DFT results

orthorhombic BaPbAsI in Pmm2, orthorhombic by PET-OMAD-S (machine-learned potential) (remark: without LO-TO splitting) -> highest-frequency Γ mode without LO–TO splitting 172 1/cm
monoclinic Ga5BP6 in Cm, monoclinic by DFT (PBEsol) (remark: without LO-TO splitting) -> highest-frequency Γ mode without LO–TO splitting 620 1/cm
tetragonal ordered Mg0.5Cd0.5Te in P-4m2, tetragonal, -2.4% strain applied along the [001] axis by PBE+D3(BJ) (remark: without LO-TO splitting) -> highest-frequency Γ mode without LO–TO splitting 270 1/cm
KSbSe2 in P2/c, -4.5% biaxial strain in the (100) plane, other dimensions held by PET-MAD-S 1.6 (machine-learned potential) (remark: without LO-TO splitting) -> highest-frequency Γ mode without LO–TO splitting 218 1/cm
ZrTiN2 in P4/mmm by DFT (r2SCAN) (remark: without LO-TO splitting) -> highest-frequency Γ mode without LO–TO splitting 570 1/cm
Sn5C3 in P-43m by PET-OMat-S (machine-learned potential) (remark: without LO-TO splitting) -> highest-frequency Γ mode without LO–TO splitting 460 1/cm
monoclinic Sr2MgB2Se6 in C2/m, monoclinic by DFT (PBEsol) (remark: without LO-TO splitting) -> highest-frequency Γ mode without LO–TO splitting 755 1/cm
tetragonal LaScN2 in P4/mmm, tetragonal by AM05 (remark: doubtful: differences from other cells or methods may come from unequal k-meshes, smearings or other settings; without LO-TO splitting) -> highest-frequency Γ mode without LO–TO splitting 477 1/cm